Simulation summary

According to r2SCAN, LaNiN3 in Cmmm has a (ρλ)_max (worst transport axis) of 205 ×10⁻¹⁶ Ω m².
According to r2SCAN, WMo3 in Immm has a total DOS at the Fermi energy calculated with SOC of 0.49 per eV per atom.
At the r2SCAN level, Ba3CaSn2 in Ibam shows a bulk modulus B of 20 GPa.
According to r2SCAN, Pt5Zn2Ga in Pbam has a V/N of 15 Å3/atom.
According to r2SCAN, ScSeS in P21 has a small-sphere absorption in water over the 400–700 nm range of 6.0 μm²/μm³ and a small-sphere absorption in water over the 700–1350 nm range of 7.0 μm²/μm³.
At the r²SCAN+U level, ZnW2O6 in Cc shows a density of states effective mass for electrons of 1.6 m_0, an electron effective density of states (Nc) at room temperature of 5.1e+19 cm⁻³, a CB1–CB2 separation within the CBM spin channel of 0.14 eV, an absolute energy difference between the majority- and minority-spin conduction band edges of 0.36 eV, an effective hole mass of 5.8 m_0 and an effective hole mass for density of states calculations of 6.6 m_0.
According to r2SCAN, Er3Pt2Ga9 in Immm has an Er 5d electron count per atom (filled states) of 2.2, a DOS-weighted average of E − EF over occupied Er 5d states of -2.78 eV, a Pt 5d electron count per atom (filled states) of 8.9, a DOS-weighted average of E − EF over occupied Pt 5d states of -4.01 eV, a Ga 4s electron count per atom (filled states) of 1.0 and a DOS-weighted average of E − EF over occupied Ga 4s states of -7.16 eV.
At the r2SCAN level, Mg2Co2Ga in P4/mbm shows a density of electronic states at εF of 0.043 per eV per atom.